First-principles data

## GaN, Ca–P complex (Ca(Ga)–P(N)), total magnetic moment 0 μB for q = +1 and 1 μB for q = 0, metastable configuration at q = 0
DD-r²SCAN results
remark: a lower electronic state was found; such values missed their lab check
vertical PL energy, conduction band electron captured by the defect at q = +1: 0.09 eV
E_abs for hole photoemission to the valence band from q = +1 (vertical): 3.61 eV

## cubic Y₂O₃ [Ia3̄], Ge atom occupying an Y lattice site (Ge(Y)), Y site type: 6 × O at mean 2.28 Å, spin polarization 0 μB at q = -1 and 1 μB at q = -2, metastable minimum used for q = -1
DD-r²SCAN results
remark: the host also self-traps holes; such values missed their lab check
vertical luminescence energy for valence-band hole capture, initial defect charge -2: 4.03 eV

## BN [F-43m], interstitial H, net spin 0 μB at charge +1 and 1 μB at charge 0
DD-r²SCAN results
remark: such values missed their lab check
vertical PL energy, conduction band electron captured by the defect at q = +1: 1.35 eV
E_opt (vertical), electron photoionization to the conduction band from charge 0: 3.23 eV
vertical luminescence energy for valence-band hole capture, initial defect charge 0: 3.45 eV
E_abs for hole photoemission to the valence band from q = +1 (vertical): 5.33 eV

## C [Fd-3m], N on C's site next to a vacancy of C, net spin 2 μB at charge -1 and 1 μB at charge -2
DD-r²SCAN results
remark: such values missed their lab check
vertical PL energy, conduction band electron captured by the defect at q = -1: 0.40 eV
E_opt (vertical), electron photoionization to the conduction band from charge -2: 0.62 eV
vertical luminescence energy for valence-band hole capture, initial defect charge -2: 4.97 eV
E_abs for hole photoemission to the valence band from q = -1 (vertical): 5.19 eV

## monoclinic HfO2 [P21/c], N on O's site next to N on O's site, on the O site with 3 Hf neighbours at a mean 2.08 Å and the O site with 3 Hf neighbours at a mean 2.08 Å, net spin 1 μB at charge +1 and 0 μB at charge 0
DFT (r2SCAN) results
remark: it has rearranged away from the named sites; one charge is never the lowest (negative U); the host also self-traps holes; such energies were too low in their lab check
vertical luminescence energy for valence-band hole capture, initial defect charge 0: 0.73 eV
E_abs for hole photoemission to the valence band from q = +1 (vertical): 3.31 eV

## zinc-blende SiGe [F4̄3m], Ag atom occupying a Si lattice site (Ag(Si)), ordered-alloy cell, N↑ − N↓ equivalent to 2 μB with defect charge +1 and 1 μB with defect charge 0
DD-r²SCAN results
remark: the spin is unsure; such values missed their lab check
vertical PL energy, conduction band electron captured by the defect at q = +1: 0.90 eV
E_opt (vertical), electron photoionization to the conduction band from charge 0: 0.98 eV
vertical luminescence energy for valence-band hole capture, initial defect charge 0: 0.12 eV
E_abs for hole photoemission to the valence band from q = +1 (vertical): 0.19 eV

## bixbyite In₂O₃, Mg–vacancy complex (Mg(In)–V(O)), In site type: 6 × O at mean 2.19 Å, spin polarization 1 μB at q = +2 and 0 μB at q = +1, metastable minimum used for q = +1
DD-r²SCAN results
remark: such values missed their lab check
vertical PL energy, conduction band electron captured by the defect at q = +2: 1.35 eV

## α-quartz GeO2 [P3121], Al on Ge's site, net spin 2 μB at charge +1 and 1 μB at charge 0, in a metastable form at charge +1
DD-r²SCAN results
remark: such values missed their lab check
vertical PL energy, conduction band electron captured by the defect at q = +1: 4.54 eV
E_opt (vertical), electron photoionization to the conduction band from charge 0: 7.49 eV
vertical luminescence energy for valence-band hole capture, initial defect charge 0: 0.34 eV
E_abs for hole photoemission to the valence band from q = +1 (vertical): 3.29 eV

## AlN, Si–vacancy complex (Si(Al)–V(N)), total magnetic moment 0 μB for q = +2 and 1 μB for q = +1
hybrid DFT (HSE06) results
remark: the pair isn't bound at some charges; such energies were too low in their lab check
vertical PL energy, conduction band electron captured by the defect at q = +2: 1.51 eV
E_opt (vertical), electron photoionization to the conduction band from charge +1: 3.34 eV
vertical luminescence energy for valence-band hole capture, initial defect charge +1: 2.25 eV
E_abs for hole photoemission to the valence band from q = +2 (vertical): 4.09 eV

## β-Si₃N₄, B–C complex (B(Si)–C(Si)), total magnetic moment 1 μB for q = 0 and 0 μB for q = -1, metastable configuration at q = 0
HISS results
remark: the pair isn't bound at some charges; such values missed their lab check
vertical PL energy, conduction band electron captured by the defect at q = 0: 4.29 eV
E_opt (vertical), electron photoionization to the conduction band from charge -1: 6.28 eV
vertical luminescence energy for valence-band hole capture, initial defect charge -1: 0.34 eV
E_abs for hole photoemission to the valence band from q = 0 (vertical): 2.34 eV

## GaAs, O–vacancy complex (O(As)–V(As)), total magnetic moment 1 μB for q = +1 and 0 μB for q = 0, metastable configuration at q = +1
DD-r²SCAN results
remark: one charge is never the lowest (negative U); such values missed their lab check
vertical PL energy, conduction band electron captured by the defect at q = +1: 0.62 eV
E_abs for hole photoemission to the valence band from q = +1 (vertical): 0.73 eV

## hexagonal La₂O₃, F atom occupying an O lattice site (F(O)), O site type: 6 × La at mean 2.73 Å, spin polarization 1 μB at q = 0 and 0 μB at q = -1, metastable minimum used for q = -1
HISS results
remark: the host also self-traps holes; such values missed their lab check
vertical luminescence energy for valence-band hole capture, initial defect charge -1: 4.97 eV

## zinc-blende ZnS, Ge atom occupying a Zn lattice site (Ge(Zn)), total magnetic moment 1 μB for q = +1 and 0 μB for q = 0
hybrid DFT (HSE06) results
remark: such energies were too low in their lab check
vertical PL energy, conduction band electron captured by the defect at q = +1: 1.02 eV
E_opt (vertical), electron photoionization to the conduction band from charge 0: 2.28 eV
vertical luminescence energy for valence-band hole capture, initial defect charge 0: 1.09 eV
E_abs for hole photoemission to the valence band from q = +1 (vertical): 2.35 eV

## InGaZnO₄ [P2/m], Mg–N complex (Mg(Zn)–N(O)), ordered cation arrangement, at the O site with 2 Ga and 2 Zn nearest neighbours, mean distance 2.03 Å, net magnetization 1 μB in charge state +2 and 0 μB in charge state +1, metastable structure in charge state +2
hybrid DFT (HSE06) results
remark: one charge is never the lowest (negative U); the pair isn't bound at some charges; such energies were too low in their lab check
vertical PL energy, conduction band electron captured by the defect at q = +2: 0.47 eV
E_abs for hole photoemission to the valence band from q = +2 (vertical): 2.55 eV

## alpha-quartz SiO₂ [P3₂21], Al–Zr complex (Al(Si)–Zr(Si)), total magnetic moment 2 μB for q = +1 and 1 μB for q = 0, metastable configuration at q = 0
hybrid DFT (HSE06) results
remark: it has rearranged away from the named sites; the same atoms are lower as another defect; such energies were too low in their lab check
vertical PL energy, conduction band electron captured by the defect at q = +1: 4.71 eV
E_abs for hole photoemission to the valence band from q = +1 (vertical): 3.11 eV

## HfZrO4 [Pc], Au on Hf's site, net spin 0 μB at charge -1 and 1 μB at charge -2
hybrid DFT (HSE06) results
remark: such energies were too low in their lab check
vertical PL energy, conduction band electron captured by the defect at q = -1: 1.31 eV
E_opt (vertical), electron photoionization to the conduction band from charge -2: 3.90 eV

## 4H-SiC [P63mc], vanadium (V, which isn't a vacancy) on Si's site next to a vacancy of C, on the hexagonal site of C and the hexagonal site of Si, net spin 1 μB at charge +2 and 2 μB at charge +1, in a metastable form at charge +2
HISS results
remark: such values missed their lab check
vertical PL energy, conduction band electron captured by the defect at q = +2: 3.05 eV
E_abs for hole photoemission to the valence band from q = +2 (vertical): 0.63 eV

## monoclinic ZrO2 [P21/c], C on O's site, on the O site with 3 Zr neighbours at a mean 2.09 Å, net spin 2 μB at charge +2 and 1 μB at charge +1, in a metastable form at charge +1
DD-r²SCAN results
remark: one charge is never the lowest (negative U); the spin is unsure; such values missed their lab check
vertical PL energy, conduction band electron captured by the defect at q = +2: 1.52 eV
E_opt (vertical), electron photoionization to the conduction band from charge +1: 3.67 eV

## Si, Se–Ni complex (Se(Si)–Niᵢ), total magnetic moment 1 μB for q = +1 and 0 μB for q = 0
hybrid DFT (HSE06) results
remark: such energies were too low in their lab check
vertical PL energy, conduction band electron captured by the defect at q = +1: 0.29 eV
E_opt (vertical), electron photoionization to the conduction band from charge 0: 0.39 eV
vertical luminescence energy for valence-band hole capture, initial defect charge 0: 0.75 eV
E_abs for hole photoemission to the valence band from q = +1 (vertical): 0.85 eV

## alpha-Al₂O₃, F–vacancy complex (F(O)–V(O)), total magnetic moment 1 μB for q = +2 and 0 μB for q = +1
DFT (r2SCAN) results
remark: the pair isn't bound at some charges; such energies were too low in their lab check
vertical PL energy, conduction band electron captured by the defect at q = +2: 2.68 eV
E_opt (vertical), electron photoionization to the conduction band from charge +1: 5.91 eV
vertical luminescence energy for valence-band hole capture, initial defect charge +1: 1.24 eV
E_abs for hole photoemission to the valence band from q = +2 (vertical): 4.47 eV

## rutile SnO2 [P42/mnm], N on O's site, net spin 0 μB at charge +5 and 1 μB at charge +4
DD-r²SCAN results
remark: it has rearranged away from the named sites; the same atoms are lower as another defect; an unsure charge correction; such values missed their lab check
vertical PL energy, conduction band electron captured by the defect at q = +5: 1.63 eV
E_abs for hole photoemission to the valence band from q = +5 (vertical): 2.36 eV

## beta-Ga₂O₃ [C2/m], S–vacancy complex (S(O)–V(Ga)), occupying the Ga(4 O, mean 1.84 Å) and O(4 Ga, mean 2.01 Å) sites, net magnetization 1 μB in charge state +2 and 0 μB in charge state +1, metastable configuration in charge states +2 and +1
HISS results
remark: it has rearranged away from the named sites; one charge is never the lowest (negative U); the same atoms are lower as another defect; such values missed their lab check
vertical PL energy, conduction band electron captured by the defect at q = +2: 1.62 eV
E_opt (vertical), electron photoionization to the conduction band from charge +1: 4.45 eV

## anatase TiO2 [I41/amd], N on O's site, net spin 0 μB at charge +1 and 1 μB at charge 0, in a metastable form at charge +1
DFT (r2SCAN) results
remark: one charge is never the lowest (negative U); a lower electronic state was found; such energies were too low in their lab check
vertical PL energy, conduction band electron captured by the defect at q = +1: 1.74 eV

## cubic BAs [F-43m], Bi on B's site, net spin 1 μB at charge +1 and 0 μB at charge 0
hybrid DFT (HSE06) results
remark: such energies were too low in their lab check
vertical PL energy, conduction band electron captured by the defect at q = +1: 0.65 eV
E_opt (vertical), electron photoionization to the conduction band from charge 0: 0.99 eV
vertical luminescence energy for valence-band hole capture, initial defect charge 0: 0.83 eV
E_abs for hole photoemission to the valence band from q = +1 (vertical): 1.18 eV